MgCdSeS [Pc], 2 + 2 superlattice | revPBE | mean electron effective mass: 0.18 m_e
MgGeAs2 [I-42d] | DFT-r2SCAN | mean electron effective mass: 0.10 m_e
orthorhombic ordered GaP0.75As0.25 [Amm2] | mBJ (remark: doubtful) | mean electron effective mass: 0.21 m_e
rhombohedral Pb3CdS4 [R-3m] | DFT-PBEsol (remark: doubtful) | mean electron effective mass: 0.24 m_e
monoclinic ZnSiO3 [C2/m] | DFT-PBE | mean electron effective mass: 0.32 m_e
Ti2Pt2SiGe [P-4m2], 2 + 2 superlattice | DFT (LDA) (remark: doubtful) | mean electron effective mass: 0.53 m_e
monoclinic Mg2SnGeO6 [Cm], m/n superlattice, m = 1, n = 1 | DFT-PBEsol | mean electron effective mass: 0.26 m_e
Zn2SeS [P-4m2] | DFT-PBE | mean electron effective mass: 0.13 m_e
orthorhombic Cd2Mg2SeTe3 [Pmm2] | GLLB-SC | mean electron effective mass: 0.16 m_e
tetragonal Rb4KNaAu2O2 [P4/mmm], m/n superlattice, m = 1, n = 1 | revPBE | mean electron effective mass: 0.37 m_e
trigonal CdHgZn2S4 [P3m1], m/n superlattice, m = 1, n = 1 | LDA (VWN) | mean electron effective mass: 0.09 m_e
trigonal In2Al2SSe3 [P3m1] | PBE+D3(BJ) | mean electron effective mass: 0.44 m_e
rhombohedral ordered AlAs0.5Sb0.5 [R3m] | DFT (LDA) | mean electron effective mass: 0.10 m_e
orthorhombic Zn2GeSe2S2 [Fmm2], m/n superlattice, m = 1, n = 1 | DFT (LDA) (remark: doubtful) | mean electron effective mass: 0.21 m_e
chalcopyrite AgAlTe2 | DFT (LDA) | mean electron effective mass: 0.10 m_e
monoclinic Ge4S2TeSe [Pm], m/n superlattice, m = 1, n = 1 | DFT (LDA) | mean electron effective mass: 0.28 m_e
monoclinic MgCdHg2Te4 [Pc], m/n superlattice, m = 2, n = 2 | DFT-PBE | mean electron effective mass: 0.03 m_e
trigonal Ag2GaAlO4 [P-3m1] | DFT-PBE | mean electron effective mass: 0.36 m_e
monoclinic SnGe3S2Te2 [Pm] | r2SCAN+rVV10 (remark: doubtful) | mean electron effective mass: 0.22 m_e
rock-salt CaSe [Fm-3m] | SCAN | mean electron effective mass: 0.40 m_e
InGa2AlAs2P2 [Pm], 3 + 3 superlattice | PBEsol+D3(BJ) | mean electron effective mass: 0.09 m_e
monoclinic Ga2Al2AsP2Sb [Pm] | DFT-PBEsol (remark: doubtful: the gap is so narrow that the bands may be inverted) | mean electron effective mass: 0.15 m_e
tetragonal SrO2 [I4/mmm] | rSCAN | mean electron effective mass: 0.60 m_e
RbAgY2F8 [P2/m], 1 + 1 superlattice | DFT (LDA) | mean electron effective mass: 0.60 m_e
monoclinic Be4IBr6Cl [Pm], m/n superlattice, m = 1, n = 1 | DFT (LDA) | mean electron effective mass: 0.29 m_e
monoclinic GeZrO4 [Pc] | DFT-PBEsol (remark: doubtful) | mean electron effective mass: 0.94 m_e
2H-WSe2 | DFT (LDA) | mean electron effective mass: 0.43 m_e
CuAu-ordered GaP0.5As0.5 | DFT-PBEsol | mean electron effective mass: 0.07 m_e
orthorhombic MgCd3Se2S2 [Cmm2], m/n superlattice, m = 1, n = 1 | DFT-PBE | mean electron effective mass: 0.13 m_e
Sc2AlInN4 [I-4m2], 1 + 1 superlattice | DFT-PBEsol | mean electron effective mass: 0.45 m_e
triclinic Li4TeSeO6 [P1], m/n superlattice, m = 1, n = 1 | WC | mean electron effective mass: 1.06 m_e
monoclinic Sn2Ge2SeSTe2 [Pm], m/n superlattice, m = 2, n = 2 | rev-vdW-DF2 | mean electron effective mass: 0.32 m_e